{"formula": "yttrium iridium nickel arsenide (Y2IrNi3As4)", "sg": "P-4m2", "case": "Si on the As site (Si_As) (site 1 of 3), 1 in 16", "xc": "DFT-r2SCAN", "substitution energy E_sub [eV]": -0.20}
{"formula": "scandium palladium silver oxide (Sc3PdAg3O8)", "sg": "C2/m", "case": "Hg on the Ag site (Hg_Ag) (site 2 of 2), 1 in 6", "xc": "DFT-PBEsol", "substitution energy E_sub [eV]": 0.28}
{"formula": "titanium gold carbide (Ti2Au2C)", "sg": "R-3m", "case": "(10-11) surface, 7.9 Å film", "xc": "DFT-PBEsol", "surface energy [J/m2]": 1.81}
{"formula": "Nb3IrPt2 intermetallic", "sg": "P4/mmm", "case": "(110) surface, 7.9 Å film", "xc": "DFT-PBEsol", "density of states N(E) averaged over approximately EF ± 0.2 eV [states/eV per atom]": 1.096}
{"formula": "Fe5CoNi4 intermetallic", "sg": "P4/m", "case": "(110) surface, 7.9 Å film", "xc": "DFT-r2SCAN", "density of states N(E) averaged over approximately EF ± 0.2 eV [states/eV per atom]": 0.780, "spin polarization around the Fermi energy [%]": -57.98, "largest atomic spin magnetic moment [μB]": 3.247}
{"formula": "Y4Rh2Au intermetallic", "sg": "R-3m", "case": "(10-11) surface, 8.2 Å film", "xc": "DFT-r2SCAN", "electron work function [eV]": 2.73}
{"formula": "Co8PdPtNi4 intermetallic", "sg": "Pm", "xc": "v2-sregTM", "total magnetic moment per atom [μB/atom]": 1.24}
{"formula": "ScCrO4", "sg": "I41/amd", "xc": "DFT-HSE06", "largest atomic spin magnetic moment [μB]": 0.863}